Calculations on hexagonal LuAuGe (P6₃mc) (structure optimized with r2SCAN) with HSE06 + Boltzmann transport with a constant mean free path (remark: not checked against measurements) yield a transverse ordinary magnetoresistance Δρ/ρ_0 (three-axis mean, B × mean free path = 100 T·nm) of 2.5 %, a transverse ordinary magnetoresistance Δρ/ρ_0 (three-axis mean, B × mean free path = 1000 T·nm) of 130 %, an orbital Δρ_∥/ρ_0 averaged over three axes at Bℓ = 100 T·nm of 0.46 % and an orbital Δρ_∥/ρ_0 averaged over three axes at Bℓ = 1000 T·nm of 10 %.

Calculations on hexagonal BaCdGe (P6₃/mmc) (structure optimized with r2SCAN) with r²SCAN + Boltzmann transport with a constant mean free path (remark: not checked against measurements; its Fermi surface is small, so slight doping could change this greatly) yield a transverse ordinary magnetoresistance Δρ/ρ_0 (three-axis mean, B × mean free path = 100 T·nm) of 2.9 %, a transverse ordinary magnetoresistance Δρ/ρ_0 (three-axis mean, B × mean free path = 1000 T·nm) of 160 %, an orbital Δρ_∥/ρ_0 averaged over three axes at Bℓ = 100 T·nm of 0.13 % and an orbital Δρ_∥/ρ_0 averaged over three axes at Bℓ = 1000 T·nm of 2.5 %.

Calculations on D023 Pd₃In (structure optimized with r2SCAN) with r²SCAN + Boltzmann transport with a constant mean free path (remark: not checked against measurements) yield a transverse ordinary magnetoresistance Δρ/ρ_0 (three-axis mean, B × mean free path = 100 T·nm) of 3.0 %, a transverse ordinary magnetoresistance Δρ/ρ_0 (three-axis mean, B × mean free path = 1000 T·nm) of 76 %, an orbital Δρ_∥/ρ_0 averaged over three axes at Bℓ = 100 T·nm of 1.8 % and an orbital Δρ_∥/ρ_0 averaged over three axes at Bℓ = 1000 T·nm of 48 %.

With r²SCAN + Boltzmann transport with a constant mean free path, we obtain for orthorhombic Sc₆Pb₅ (Ibam) (r²SCAN geometry, c < a < b setting) (remark: not checked against measurements) a transverse ordinary magnetoresistance Δρ/ρ_0 (three-axis mean, B × mean free path = 100 T·nm) of 4.5 %, a transverse ordinary magnetoresistance Δρ/ρ_0 (three-axis mean, B × mean free path = 1000 T·nm) of 97 %, an orbital Δρ_∥/ρ_0 averaged over three axes at Bℓ = 100 T·nm of 1.9 % and an orbital Δρ_∥/ρ_0 averaged over three axes at Bℓ = 1000 T·nm of 25 %.

Calculations on orthorhombic CaPtIn (Pnma) (crystal structure from r2SCAN, cell edges b, a, c in order of increasing length) with HSE06 + Boltzmann transport with a constant mean free path (remark: not checked against measurements) yield a transverse ordinary magnetoresistance Δρ/ρ_0 (three-axis mean, B × mean free path = 100 T·nm) of 3.2 %, a transverse ordinary magnetoresistance Δρ/ρ_0 (three-axis mean, B × mean free path = 1000 T·nm) of 61 %, an orbital Δρ_∥/ρ_0 averaged over three axes at Bℓ = 100 T·nm of 1.6 % and an orbital Δρ_∥/ρ_0 averaged over three axes at Bℓ = 1000 T·nm of 25 %.

Calculations on orthorhombic Ba (Cmcm) (at the r2SCAN equilibrium geometry, lattice constants ordered a < c < b) with HSE06 + Boltzmann transport with a constant mean free path (remark: not checked against measurements; the structure isn't fully relaxed; the lattice has imaginary phonons at 295 K in one or more functionals) yield a transverse ordinary magnetoresistance Δρ/ρ_0 (three-axis mean, B × mean free path = 100 T·nm) of 2.7 %, a transverse ordinary magnetoresistance Δρ/ρ_0 (three-axis mean, B × mean free path = 1000 T·nm) of 78 %, an orbital Δρ_∥/ρ_0 averaged over three axes at Bℓ = 100 T·nm of 0.73 % and an orbital Δρ_∥/ρ_0 averaged over three axes at Bℓ = 1000 T·nm of 16 %.

Calculations on rock-salt LuTe (Fm3̄m) (structure optimized with r2SCAN) with LAK + Boltzmann transport with a constant mean free path (remark: not checked against measurements; without dispersion, so weakly bound layers or chains may lie too far apart; the lattice has imaginary phonons at 295 K in one or more functionals) yield a transverse ordinary magnetoresistance Δρ/ρ_0 (three-axis mean, B × mean free path = 100 T·nm) of 0.80 %, a transverse ordinary magnetoresistance Δρ/ρ_0 (three-axis mean, B × mean free path = 1000 T·nm) of 14 %, an orbital Δρ_∥/ρ_0 averaged over three axes at Bℓ = 100 T·nm of 0.47 % and an orbital Δρ_∥/ρ_0 averaged over three axes at Bℓ = 1000 T·nm of 3.4 %.

With r²SCAN + Boltzmann transport with a constant mean free path, we obtain for cubic Li₂AuGa (F4̄3m) (structure optimized with r2SCAN) (remark: not checked against measurements) a transverse ordinary magnetoresistance Δρ/ρ_0 (three-axis mean, B × mean free path = 100 T·nm) of 0.37 %, a transverse ordinary magnetoresistance Δρ/ρ_0 (three-axis mean, B × mean free path = 1000 T·nm) of 15 %, an orbital Δρ_∥/ρ_0 averaged over three axes at Bℓ = 100 T·nm of 0.30 % and an orbital Δρ_∥/ρ_0 averaged over three axes at Bℓ = 1000 T·nm of 9.1 %.

With r²SCAN + Boltzmann transport with a constant mean free path, we obtain for tetragonal CsRh₂As₂ (I4/mmm) (structure optimized with r2SCAN) (remark: not checked against measurements) a transverse ordinary magnetoresistance Δρ/ρ_0 (three-axis mean, B × mean free path = 100 T·nm) of 1.3 %, a transverse ordinary magnetoresistance Δρ/ρ_0 (three-axis mean, B × mean free path = 1000 T·nm) of 38 %, an orbital Δρ_∥/ρ_0 averaged over three axes at Bℓ = 100 T·nm of 0.24 % and an orbital Δρ_∥/ρ_0 averaged over three axes at Bℓ = 1000 T·nm of 11 %.

With r²SCAN+SOC + Boltzmann transport with a constant mean free path, we obtain for Cd3In (Pm-3m) (r2SCAN structure) (remark: not checked against measurements; the lattice has imaginary phonons at 295 K in one or more functionals) a transverse ordinary magnetoresistance Δρ/ρ_0 (three-axis mean, B × mean free path = 100 T·nm) of 2.4 %, a transverse ordinary magnetoresistance Δρ/ρ_0 (three-axis mean, B × mean free path = 1000 T·nm) of 51 %, an orbital Δρ_∥/ρ_0 averaged over three axes at Bℓ = 100 T·nm of 1.9 % and an orbital Δρ_∥/ρ_0 averaged over three axes at Bℓ = 1000 T·nm of 35 %.

Calculations on Re3N (P-6m2) (r2SCAN structure) with r²SCAN+SOC + Boltzmann transport with a constant mean free path (remark: not checked against measurements) yield a transverse ordinary magnetoresistance Δρ/ρ_0 (three-axis mean, B × mean free path = 100 T·nm) of 0.22 %, a transverse ordinary magnetoresistance Δρ/ρ_0 (three-axis mean, B × mean free path = 1000 T·nm) of 9.0 %, an orbital Δρ_∥/ρ_0 averaged over three axes at Bℓ = 100 T·nm of 0.061 % and an orbital Δρ_∥/ρ_0 averaged over three axes at Bℓ = 1000 T·nm of 2.4 %.

With r²SCAN+SOC + Boltzmann transport with a constant mean free path, we obtain for orthorhombic ScPdZn (Cmcm) (at the r2SCAN equilibrium geometry, lattice constants ordered a < c < b) (remark: not checked against measurements) a transverse ordinary magnetoresistance Δρ/ρ_0 (three-axis mean, B × mean free path = 100 T·nm) of 2.6 %, a transverse ordinary magnetoresistance Δρ/ρ_0 (three-axis mean, B × mean free path = 1000 T·nm) of 48 %, an orbital Δρ_∥/ρ_0 averaged over three axes at Bℓ = 100 T·nm of 0.89 % and an orbital Δρ_∥/ρ_0 averaged over three axes at Bℓ = 1000 T·nm of 17 %.

Calculations on C15 LuRh2 (Fd-3m) (r2SCAN structure) with PBEsol + Boltzmann transport with a constant mean free path (remark: not checked against measurements) yield a transverse ordinary magnetoresistance Δρ/ρ_0 (three-axis mean, B × mean free path = 100 T·nm) of 2.8 %, a transverse ordinary magnetoresistance Δρ/ρ_0 (three-axis mean, B × mean free path = 1000 T·nm) of 64 %, an orbital Δρ_∥/ρ_0 averaged over three axes at Bℓ = 100 T·nm of 0.85 % and an orbital Δρ_∥/ρ_0 averaged over three axes at Bℓ = 1000 T·nm of 13 %.

Calculations on cubic ZrCu₂Zn (Fm3̄m) (structure optimized with r2SCAN) with r²SCAN+SOC + Boltzmann transport with a constant mean free path (remark: not checked against measurements) yield a transverse ordinary magnetoresistance Δρ/ρ_0 (three-axis mean, B × mean free path = 100 T·nm) of 0.94 %, a transverse ordinary magnetoresistance Δρ/ρ_0 (three-axis mean, B × mean free path = 1000 T·nm) of 46 %, an orbital Δρ_∥/ρ_0 averaged over three axes at Bℓ = 100 T·nm of 0.24 % and an orbital Δρ_∥/ρ_0 averaged over three axes at Bℓ = 1000 T·nm of 5.2 %.

With PBEsol + Boltzmann transport with a constant mean free path, we obtain for C15 Laves phase BaPt₂ (structure optimized with r2SCAN) (remark: not checked against measurements) a transverse ordinary magnetoresistance Δρ/ρ_0 (three-axis mean, B × mean free path = 100 T·nm) of 1.2 %, a transverse ordinary magnetoresistance Δρ/ρ_0 (three-axis mean, B × mean free path = 1000 T·nm) of 67 %, an orbital Δρ_∥/ρ_0 averaged over three axes at Bℓ = 100 T·nm of 0.48 % and an orbital Δρ_∥/ρ_0 averaged over three axes at Bℓ = 1000 T·nm of 16 %.

Calculations on Cs4Au7Sn2 (R-3m) (r2SCAN structure) with LAK + Boltzmann transport with a constant mean free path (remark: not checked against measurements) yield a transverse ordinary magnetoresistance Δρ/ρ_0 (three-axis mean, B × mean free path = 100 T·nm) of 1.4 %, a transverse ordinary magnetoresistance Δρ/ρ_0 (three-axis mean, B × mean free path = 1000 T·nm) of 37 %, an orbital Δρ_∥/ρ_0 averaged over three axes at Bℓ = 100 T·nm of 1.1 % and an orbital Δρ_∥/ρ_0 averaged over three axes at Bℓ = 1000 T·nm of 32 %.